Calculated properties

Calculations on Cl incorporated on the Te sublattice in SnZnAg2S3Te (P1) (1 of 5 replaced) with r²SCAN+rVV10 (remark: doubtful: it includes the strain energy of another functional's geometry) yield a substitutional energy of -0.91 eV. With DFT-LDA, we obtain for Cu incorporated on the Zn sublattice in Ti-Au-Zn compound TiAu3Zn2 (P4/mmm) (1 of 8 replaced) (remark: doubtful: it includes the strain energy of another functional's geometry) a substitutional energy of 0.36 eV. With PET-OMAD-S (machine-learned potential), we obtain for In incorporated on the Sn sublattice in Au-Cu-Sn compound AuCu4Sn (F-43m) (1 of 4 replaced) a substitutional energy of -0.16 eV. With r²SCAN+SOC, we obtain for Si incorporated on the Ga sublattice (8-fold site) in Ca-Rh-Ga compound CaRhGa3 (I4mm) (1 of 15 replaced) (remark: doubtful: it includes the strain energy of another functional's geometry) a substitutional energy of -0.05 eV. Calculations on W incorporated on the Nb sublattice in zirconium niobium silicide Zr2NbSi2 (P4/mbm) (1 of 6 replaced) with GGA-PBEsol yield a substitutional energy of 0.62 eV. Calculations on P incorporated on the S sublattice (next to 4 Hg) in ZnHg3S2Se2 (Pmm2) (1 of 8 replaced) with r²SCAN-L (remark: doubtful: it includes the strain energy of another functional's geometry) yield a substitutional energy of 1.44 eV. With HSE06 hybrid DFT, we obtain for Na incorporated on the Mg sublattice in MgCN2 (R-3m) (1 of 16 replaced) (remark: doubtful: it includes the strain energy of another functional's geometry) a substitutional energy of 3.59 eV. With r²SCAN+D3(BJ), we obtain for B substituting for Se (site 2 of 2) in epsilon-InSe (P-6m2) (1 in 16) a substitutional energy of 4.83 eV. With r2SCAN meta-GGA, we obtain for Ni incorporated on the Pt sublattice (4-fold site) in calcium platinum aluminum silicide Ca2Pt3AlSi4 (C222) (1 of 9 replaced) a substitutional energy of 1.24 eV. Calculations on F incorporated on the O sublattice (1-fold site) in strontium iron chromium oxide SrFeCr2O8 (P-3) (1 of 24 replaced) with r2SCAN meta-GGA yield a substitutional energy of -0.94 eV. With r2SCAN meta-GGA, we obtain for In incorporated on the Sn sublattice in Pd-Sn compound Pd5Sn2 (C2/c) (1 of 8 replaced) a substitutional energy of 0.00 eV. Calculations on Cu substituting for Ir (site 1 of 2) in TaIr (Pmma) (1 in 12) with r²SCAN-L (remark: doubtful: it includes the strain energy of another functional's geometry) yield a substitutional energy of 1.48 eV. With r2SCAN meta-GGA, we obtain for S incorporated on the I sublattice in BaH4O2I2 (C2/c) (1 of 8 replaced) a substitutional energy of 2.39 eV. With r²SCAN+SOC, we obtain for Cu incorporated on the Ir sublattice (site 3 of 3) in calcium iridium nickel phosphide Ca2Ir4NiP3 (P-4m2) (1 of 12 replaced) (remark: doubtful: it includes the strain energy of another functional's geometry) a substitutional energy of 0.51 eV. With BLYP, we obtain for Sb incorporated on the Ge sublattice (site 2 of 13) in ordered Ge6.5Si0.5C (P1) (1 of 26 replaced) (remark: doubtful: it includes the strain energy of another functional's geometry) a substitutional energy of 0.36 eV. With r2SCAN meta-GGA, we obtain for Sb substituting for Ge (next to 2 C and 2 Ge) in Ge4SiC (I-4m2) (1 in 20) a substitutional energy of 0.79 eV.